DFT results

crystal & space group & system & functional & remark & result \\
\hline
monoclinic ZrO2 & P21/c & Cu on Zr's site & r²SCAN & - & nearest-neighbor Cu-O distance (charge state +3) 1.79 angstrom; displacement of Cu from the lattice site in charge state +3 0.89 angstrom; nearest-neighbor Cu-O distance (charge state +2) 1.80 angstrom; displacement of Cu from the lattice site in charge state +2 0.68 angstrom; nearest-neighbor Cu-O distance (charge state +1) 1.81 angstrom; displacement of Cu from the lattice site in charge state +1 0.67 angstrom \\
ZrHfO₄ & P1̄, triclinic & Cu atom occupying a Zr lattice site, atomically ordered alloy & r²SCAN & - & nearest-neighbor Cu-O distance (charge state +3) 1.79 angstrom; displacement of Cu from the lattice site in charge state +3 0.89 angstrom; nearest-neighbor Cu-O distance (charge state +2) 1.80 angstrom; displacement of Cu from the lattice site in charge state +2 0.67 angstrom; nearest-neighbor Cu-O distance (charge state +1) 1.81 angstrom; displacement of Cu from the lattice site in charge state +1 0.66 angstrom \\
C-type Sc₂O₃ & - & Cu atom occupying a Sc lattice site, at the 8a Wyckoff position with 6 O nearest neighbours, average distance 2.12 Å & DD-RSH-CAM & - & nearest-neighbor Cu-O distance (charge state -2) 2.08 angstrom; displacement of Cu from the lattice site in charge state -2 0.61 angstrom \\
tetragonal HfO₂ & - & Cu in an interstitial position & DD-RSH-CAM & this charge state isn't settled & nearest-neighbor Cu-O distance (charge state +3) 1.90 angstrom; nearest-neighbor Cu-O distance (charge state +2) 1.93 angstrom; nearest-neighbor Cu-O distance (charge state +1) 2.10 angstrom; nearest-neighbor Cu-O distance (charge state -1) 2.06 angstrom; nearest-neighbor Cu-O distance (charge state -2) 2.03 angstrom \\
wurtzite BeO & P63mc & Cu on Be's site & r²SCAN & - & nearest-neighbor Cu-O distance (charge state +1) 1.82 angstrom; displacement of Cu from the lattice site in charge state +1 0.15 angstrom; nearest-neighbor Cu-O distance (charge state 0) 1.83 angstrom; displacement of Cu from the lattice site in charge state 0 0.04 angstrom; nearest-neighbor Cu-O distance (charge state -1) 1.92 angstrom; displacement of Cu from the lattice site in charge state -1 0.05 angstrom \\
anatase TiO₂ & I4₁/amd, tetragonal & Cu atom occupying a Ti lattice site & DD-RSH-CAM & this charge state isn't settled & nearest-neighbor Cu-O distance (charge state -2) 2.00 angstrom; displacement of Cu from the lattice site in charge state -2 0.00 angstrom \\
sinoite (Si₂ON₂) & - & Cu in an interstitial position & HSE & this charge state isn't settled & nearest-neighbor Cu-O distance (charge state -2) 2.15 angstrom; nearest-neighbor Cu-Si distance (charge state -3) 2.32 angstrom \\